When Nb2AuC [P63/mmc, hexagonal] (+3% biaxial strain in the (11-20) plane) is calculated with MACE-MPA-0 (machine-learned potential), the cell volume per atom is 15.6 Å3/atom. When TaNbVWTe8 [Cm, monoclinic] is calculated with rVV10, the calculated bandgap energy is 0.00 eV.